Simulation summary

## Si(111) with every top Si atom bearing a single H, etch step H2O2(g) → H2O (near the surface, with no covalent bond to it) + O (on its neighbour Si and the site's own Si), with the surface's Si-Si (the named bond) parted (the first reaction of H2O2 near the Si-Si back bond of (*Si)2Si(OH)2; once the site has reacted with 1 H2O), 1.15 nm² slab cell
transition-state theory on r²SCAN+rVV10 results
remark: this method missed its lab check on barriers; another bond may react more easily
common logarithm of the reaction frequency per free site in s⁻¹ at 25 °C, gas supplied at 1 Torr: -1.4
common logarithm of the reaction frequency per free site in s⁻¹ at 250 °C, gas supplied at 1 Torr: -0.4
common logarithm of the reaction frequency per free site in s⁻¹ at 600 °C, gas supplied at 1 Torr: 0.3
log10(k/s⁻¹) from the adsorbed state at 25 °C: 1.6
log10(k/s⁻¹) from the adsorbed state at 250 °C: 5.9
log10(k/s⁻¹) from the adsorbed state at 600 °C: 8.2

## gaseous ZnCl2(CO)
PBE0-D3(BJ) results
dipole moment of the molecule, μ: 2.43 D
E_HOMO: -8.83 eV
calculated HOMO–LUMO gap: 6.59 eV
ZPVE: 22.8 kJ/mol
molar entropy under standard conditions of pressure, 298 K: 373 J/(mol K)
harmonic wavenumber of the strongest infrared band: 2282 1/cm

## Ta at the symmetric Σ11 (113)[11̄0] tilt GB in face-centered cubic Rh, substitutional at Rh site, 1.19 solute atoms/nm²
r²SCAN results
remark: the solute's site lies off the boundary plane
nearest-neighbor Ta-Rh distance (shortest): 2.50 angstrom
net Bader charge of the Ta solute atom: 1.61 e
normal expansion relative to the clean grain boundary: 0.02 angstrom

## SiH₃N(CH₃)₂ adsorbed on the (110) facet of Mo₃Si with Si as the terminating layer
rev-vdW-DF2 results
remark: this method missed its lab check on binding energies
harmonic Gibbs free energy of adsorption at 10 Pa and 200 °C: -0.78 eV
harmonic Gibbs free energy of adsorption at 10 Pa and 300 °C: -0.48 eV
harmonic Gibbs free energy of adsorption at 10 Pa and 400 °C: -0.18 eV

## amorphous oxide of Ga and Zn in the atomic ratio 1:5, O atom (bonded to 4 Zn; 3.32 Å from the defect) at an O vacancy (charge +2; the missing O was bonded to 4 Zn; nearest metals Zn at 2.3 Å, Zn at 2.7 Å, Zn at 2.8 Å, Zn at 3.4 Å and Zn at 3.7 Å)
r²SCAN results
remark: such values missed their lab check; a learned potential made the glass
¹⁷O QCC (C_Q): 2.19 MHz
electric-field-gradient (EFG) asymmetry η: 0.78

## homogeneous gas reaction of MoOCl₄ with CO yielding MoCl₄ and CO₂ by transfer of an oxygen atom
transition-state theory with Eckart tunneling on r²SCAN-D4//ωB97X-D3(BJ) results
remark: the same calculation in ωB97M-V missed its lab check on rates; needs a change of spin, so may be far slower; a far lower saddle may exist
log10 of the high-pressure-limit rate constant (cm³ molecule⁻¹ s⁻¹) for the singlet pathway at 100 °C: -31.3
log10 of the high-pressure-limit rate constant (cm³ molecule⁻¹ s⁻¹) for the singlet pathway at 200 °C: -27.6
log10 of the high-pressure-limit rate constant (cm³ molecule⁻¹ s⁻¹) for the singlet pathway at 300 °C: -25.1
log10 of the high-pressure-limit rate constant (cm³ molecule⁻¹ s⁻¹) for the singlet pathway at 400 °C: -23.4

## polar dissociation of gaseous Ta(SH)₃ under electron impact (positive ion: rearranged Ta(SH)₂⁺, negative ion: SH⁻)
PBE0-D3(BJ)//ωB97X-D3(BJ) results
remark: not checked against measurements; a ground state's spin is unsure; the neutral has a lower form
0 K thermochemical threshold energy: 7.86 eV

## bare TiN(100), reaction Ru(tmm)(CO)3 → Ru(tmm)(CO)2* + CO* (Ru(tmm)(CO)3 = tricarbonyl(trimethylenemethane)ruthenium) at a full inhibitor layer of 1-hexyne (bound by BuCCH → C6H9* + ½ H2; 5.6 per nm²), less one molecule per cell,, 1.78 nm² cell, gas at 10 Pa
transition-state theory on rev-vdW-DF2//r²SCAN+rVV10 results
remark: not checked against measurements; a higher saddle may lie on the way; no saddle was found; the product can fall back, so it assumes a further step that takes 1 s; the products lie above the transition state; with estimated vibrations
log10 of the net rate per site in s⁻¹ at 150 °C, for this reaction in the absence of competing ones: -16.4
log10 of the net rate per site in s⁻¹ at 250 °C, for this reaction in the absence of competing ones: -15.9
log10 of the net rate per site in s⁻¹ at 350 °C, for this reaction in the absence of competing ones: -15.5

## the reaction Co(EtCp)2* + H* → Co(EtCp)* + EtCpH* on Al/Co-terminated CoAl(110), EtCpH: 1-ethylcyclopentadiene
harmonic transition-state theory on RPBE//rev-vdW-DF2 results
remark: DFT didn't follow the whole path
log10 of the forward rate coefficient in s⁻¹ per surface site at 200 °C, for unit coverages of the reactants: 0.6
log10 of the forward rate coefficient in s⁻¹ per surface site at 300 °C, for unit coverages of the reactants: 2.8
log10 of the forward rate coefficient in s⁻¹ per surface site at 400 °C, for unit coverages of the reactants: 4.4
log10 of the backward rate constant in site⁻¹ s⁻¹ at 300 °C and unit coverages: -3.2

## interstitial H in amorphous InGaZnO4, mean over sites
HISS + transition-state theory with r²SCAN prefactors results
remark: a learned potential made the glass; not checked against measurements; in r2SCAN it would probably ionise first at some sites
log10(k/s⁻¹) of the lowest-barrier metal-to-metal H hop at 100 °C, q = -1: 1.7
log10(k/s⁻¹) of the lowest-barrier metal-to-metal H hop at 250 °C, q = -1: 5.0
log10(k/s⁻¹) of the lowest-barrier metal-to-metal H hop at 400 °C, q = -1: 6.8

## bixbyite indium oxide (Ia3̄), N interstitial defect, lowest formation energy configuration for each q
DD-r²SCAN results
remark: not checked against measurements
V_rel (q = +2, E_F = VBM): 11.8 Å^3
trace of the relaxation volume tensor for q = +2, E_F at the CBM: 23.2 Å^3

## amorphous In-Ga-Zn oxide (In:Ga:Zn = 4:1:1), O atom (bonded to 3 In and 1 Ga; 3.22 Å from the defect) at interstitial H (charge -1; as a hydroxyl; nearest metals In at 2.3 Å, Zn at 2.4 Å, In at 2.6 Å, In at 2.7 Å and In at 3.4 Å)
LAK on r²SCAN geometries results
remark: such values missed their lab check; a learned potential made the glass; it may ionize in a larger cell; metals trap two of the electrons, and in HSE06 such forms are almost never as stable as charge +1; includes a lasting rearrangement of the glass
¹⁷O QCC (C_Q): 3.31 MHz

## hydroxylated monoclinic HfO₂(1̄11) with 2.3 terminal and 2.3 bridging OH/nm², reaction O-H* + GaEt3 → O-GaEt2* + C2H6 (first ligand exchange), in-plane supercell area 1.31 nm²
transition-state theory on r²SCAN+rVV10 results
remark: this method missed its lab check on barriers; a higher saddle may lie on the way; other bonds change too
log10(k/s⁻¹) from the adsorbed state at 100 °C: 3.5
log10(k/s⁻¹) from the adsorbed state at 200 °C: 5.4
log10(k/s⁻¹) from the adsorbed state at 300 °C: 6.7
log10(k/s⁻¹) from the adsorbed state at 400 °C: 7.6

## GaMe3 adsorbed on θ-TaN(0001), with a full layer of NH in the places of the next N, coverage 1.12 per nm², intact
r²SCAN+rVV10 results
remark: an idealized termination
adsorbate charge state from Bader charge analysis (net charge, electron gain negative): -0.01 e
adsorption-induced work function change: 0.17 eV

## gas-phase dissociation RhCp(NH3) → RhCp + NH3
B2GP-PLYP-D3(BJ)//ωB97X-D3(BJ) results
remark: not checked against measurements
bond dissociation energy (BDE) at 0 K: 1.10 eV

## the gas-phase ion-pair formation e⁻ + ZnEt(NHtBu) → Zn(NHtBu)⁻ + C2H5⁺ + e⁻
ωB97M-V//ωB97X-D3(BJ) results
remark: not checked against measurements
0 K thermochemical threshold energy: 9.70 eV

## α-cristobalite SiO2(101) with 4.9 single silanols per nm², ordered monolayer of the aminosilane C22H49NSi (O-H* + R-SiMe2(NMe2) → O-SiMe2R* + HNMe2, R = octadecyl), 2.45 molecules per nm², 2 per cell
optB88-vdW on rev-vdW-DF2 geometries results
remark: this kind of calculation missed its lab check; such changes were mostly too negative
work function change upon coating (vacuum level shift, no band bending): -0.64 eV

## gas-phase fragmentation [TiHCl₃]⁺ (rearranged structure) → H⁺ + TiCl₃
ωB97M-V//ωB97X-D3(BJ) results
remark: not checked against measurements; unsure, as CCSD(T) disagrees
E_diss at 0 K: 6.53 eV

## gallium nitride, F at the N position
HSE06 results
remark: a further charge may be stable
q_max (stable charge states): 2 e
minimum stable charge state: 0.00 e

## Ga2O3 (C2/m), β-gallia-type structure, axes b < c < a, β = 104°, in shear on (100) along [010], other stresses relaxed
r²SCAN results
remark: this method missed its lab check; the functionals may not fail in the same way; in r2SCAN an instability sets in before the peak; the crystal gives way abruptly
theoretical shear strength at the first true-stress peak: 14.5 GPa

## L12 Ir₃Hf
r²SCAN results
remark: not checked against measurements
Sharvin conductance per unit area through the (001) plane: 0.907 ×10¹⁵ S/m²
Sharvin conductance per unit area through the (110) plane: 0.875 ×10¹⁵ S/m²
Sharvin conductance per unit area through the (111) plane: 0.883 ×10¹⁵ S/m²
⟨G/A⟩ in the ballistic limit, averaged over all plane normals: 0.889 ×10¹⁵ S/m²

## polar orthorhombic (Pca21) Hf0.5Zr0.5O2 with La on 6.25% of the cation sites, Al on 6.25% of the cation sites and compensating vacancies on 3.12% of the O sites, stress-free, one quasi-random Hf14Zr14La2Al2O62 cell
r²SCAN+rVV10 results
remark: not checked against measurements; the polar phase is strongly distorted
⟨ε_∞⟩: 4.73

## B20 cobalt monosilicide, Ta at the Co position
PBEsol results
remark: not checked against measurements
trace of the relaxation volume tensor: 13.1 Å^3
solute local moment: 0.0 Bohr magnetons
defect-induced change in total magnetic moment: 0.0 Bohr magnetons
biaxial strain coefficient of the formation energy, (001) plane, tensile strain positive: -240 meV/%
strain coefficient of the formation energy for uniaxial stress along [100], tension positive: -86 meV/%

## gaseous Ru(CO)4(PH3), name: tetracarbonyl(phosphine)ruthenium
binary-encounter-Bethe (BEB) theory on Hartree-Fock orbitals with an ωB97M-V threshold results
remark: not checked against measurements; Hartree-Fock's electronic state may differ from DFT's
peak total electron-impact ionisation cross-section: 19.3 Å²
electron energy at the ionization cross section maximum: 86 eV